Computed values

BEEF-vdW gives a 2D slab of Ag2RuBr6 (space group R-3) (2-layer slab) a largest on-site spin moment of 1.225 μB.
HSEsol gives NbFeS5 (space group P2_1/m) (remark: doubtful: the cell's symmetry or starting geometry may have kept it from a lower structure) a largest on-site spin moment of 1.456 μB.